crystal & method & result \\
\hline
hexagonal La(0001)/tetragonal ZnGeAs$_{2}$(101) interface & r²SCAN+rVV10 & shortest nearest-neighbour distance across the interface 2.82 Å; interface dipole -1.20 eV \\
Pm-3m TmAu(100) on Cmmm Ta5B6(010) & r²SCAN+rVV10 & shortest nearest-neighbour distance across the interface 2.52 Å \\
orthorhombic TiGe$_{2}$(111)/hexagonal AlN(10-10) interface & r²SCAN+rVV10 & shortest nearest-neighbour distance across the interface 1.96 Å; interface dipole 0.92 eV \\
orthorhombic PtSi(101)/cubic BP(110) interface & r²SCAN+rVV10 & shortest nearest-neighbour distance across the interface 2.04 Å; interface dipole -0.15 eV \\
L10 MnPt(110)/orthorhombic Sr$_{2}$PdO$_{3}$(001) interface & r²SCAN+rVV10 & shortest nearest-neighbour distance across the interface 2.00 Å; interface dipole 2.31 eV \\
orthorhombic ZnSb(001)/6H SiC(10-10) interface & r²SCAN+rVV10 & shortest nearest-neighbour distance across the interface 2.00 Å \\
R-3m B13C2(0001) on R-3m Sr3P2O8(0001) & r²SCAN+rVV10 & shortest nearest-neighbour distance across the interface 1.58 Å; interface dipole 5.38 eV \\
Fm-3m Pt(111) on P63mc InN(0001)A & r²SCAN+rVV10 & shortest nearest-neighbour distance across the interface 1.96 Å; interface dipole 0.75 eV \\